LaZr2Ir2(100) slab (No. 139), 4.5 Å thick film / r2SCAN+SOC / computed E_gap: 0.00 eV
MgZnS2 (I-42d), (110) surface, 9.8 Å film / PBEsol+D3(BJ) / computed E_gap: 2.81 eV
TiTaNiAu(110) slab (No. 99), 9.0 Å thick film / r2SCAN+rVV10 / computed E_gap: 0.00 eV
Sc3PdGaSn (I4/mmm) / HSE06 / computed E_gap: 0.00 eV
Fe4PdPtB4 (No. 83) / HSE06 / computed E_gap: 0.00 eV
ordered Cd0.6Zn0.4S, thin (100)-oriented layer, roughly 8 Å in thickness, corresponding to a {110} face of the cubic parent / HSE06 / computed E_gap: 2.99 eV
Cu2HfS3 (No. 11) / PBEsol / computed E_gap: 0.40 eV
Cd2STe (Pmc21) / HSE06 / computed E_gap: 1.49 eV
SrYAgSSe2(110) slab (No. 63), 7.8 Å thick film / HSE03 / computed E_gap: 2.58 eV
ordered Ba0.5Sr0.5AgZn(11-20) slab (No. 164), 9.2 Å thick film / HSE06 / computed E_gap: 0.00 eV
tin monoarsenide (No. 107) / WC / computed E_gap: 0.00 eV
TiPt5(100) slab (No. 65), 7.7 Å thick film / HSE06 / computed E_gap: 0.00 eV